Computed values

LAK on r2SCAN geometries predicts that an O atom (neighbours Zn at 1.93 Å (which has 3 O), Zn at 1.98 Å (4 O), Zn at 2.07 Å (5 O), In at 2.41 Å (6 O); 4.96 Å from the defect) at an O vacancy holding one H (charge 0; as H on metal; the missing O was bonded to 3 In and 1 Ga; nearest metals Ga at 1.9 Å, In at 2.6 Å, In at 2.6 Å, In at 3.2 Å and Ga at 3.2 Å) in amorphous InGaZnO4 with a low mass density of 5.53 g cm⁻³ (remark: a learned potential made the glass; this form is never the stable one in HSE06) has a local s spin magnetization inside the PAW sphere of 0.003 electrons and an atomic p spin population (PAW sphere) of 0.071 electrons.